Calculated properties

* 4H-SiC (P63mc) with Be on 1.56% of the C sites (7.6×10²⁰ cm⁻³), periodic array of neutral dopants, site beside 4 Si (quasi-cubic), at the undoped r2SCAN lattice, site symmetry 3m, no spin-orbit coupling: LAK on r²SCAN geometries (remark: not checked against measurements; another form is close in energy, and other methods may prefer it; the valence band edge is ill-defined) calculated lowest min.-spin in-gap IB mean energy, E − E_VBM 0.84 eV, calculated bottom of the lowest minority-spin impurity band in the gap, above the valence band edge 0.73 eV, calculated top of the lowest minority-spin impurity band in the gap above the valence band edge 0.97 eV, occupied fraction of the lowest minority-spin defect band inside the band gap 100 %, percentage of the lowest minority-spin impurity band in the gap residing on Be 28 %, site-projected weight on the neighbors of Be (lowest in-gap impurity band, minority spin) 30 %
* 4H polytype of SiC (P6₃mc) with beryllium substituted for 6.25% of its carbon atoms (3.0×10²¹ dopants per cm³), neutral dopant in a periodic supercell, quasi-cubic site with 4 Si neighbors, undoped r2SCAN lattice parameters, 3m site symmetry, without SOC: LAK on r²SCAN geometries (remark: not checked against measurements; another form is close in energy, and other methods may prefer it; the valence band edge is ill-defined) calculated lowest min.-spin in-gap IB mean energy, E − E_VBM 0.23 eV, calculated bottom of the lowest minority-spin impurity band in the gap, above the valence band edge -0.58 eV, calculated top of the lowest minority-spin impurity band in the gap above the valence band edge 0.96 eV, occupied fraction of the lowest minority-spin defect band inside the band gap 100 %, percentage of the lowest minority-spin impurity band in the gap residing on Be 26 %, site-projected weight on the neighbors of Be (lowest in-gap impurity band, minority spin) 35 %
* F-43m AlP host with germanium incorporated at 1.56% of the phosphorus lattice positions (3.8×10²⁰ cm⁻³), without spin-orbit coupling, r2SCAN cell size and shape kept as before doping, periodically spaced neutral dopants, local point group 3m: LAK on r²SCAN geometries (remark: not checked against measurements; another form is close in energy, and other methods may prefer it; the valence band edge is ill-defined) calculated lowest min.-spin in-gap IB mean energy, E − E_VBM 0.15 eV, calculated bottom of the lowest minority-spin impurity band in the gap, above the valence band edge 0.00 eV, calculated top of the lowest minority-spin impurity band in the gap above the valence band edge 0.30 eV, occupied fraction of the lowest minority-spin defect band inside the band gap 100 %, percentage of the lowest minority-spin impurity band in the gap residing on Ge 29 %, site-projected weight on the neighbors of Ge (lowest in-gap impurity band, minority spin) 15 %